{"formula": "non-crystalline SiO₂ with 4.1 surface OH groups per square nanometer", "case": "reaction Ru(C6H6)(chd) → Ru(C6H6)* + chd (Ru(C6H6)(chd) = (benzene)(1,3-cyclohexadiene)ruthenium) at a full inhibitor layer of bis(dimethylamino)dimethylsilane (bound by SiMe2(NMe2)2 + H* → SiC4H12N* + C2H7N; 2.1 per nm²), lateral cell area 1.45 nm², under 10 Pa of gas", "xc": "transition-state theory on r2SCAN+rVV10", "remark": "not checked against measurements; from a constrained structure, not a true saddle; includes a rearrangement of the surface; one patch of a glass that a learned potential made; the constraint may raise the top; the products lie above the transition state; the slab has a lower form; with estimated vibrations", "base-10 logarithm of the per-site net rate in s⁻¹ at 150 °C, assuming no competing reactions": -38.2, "base-10 logarithm of the per-site net rate in s⁻¹ at 250 °C, assuming no competing reactions": -30.2, "base-10 logarithm of the per-site net rate in s⁻¹ at 350 °C, assuming no competing reactions": -24.8}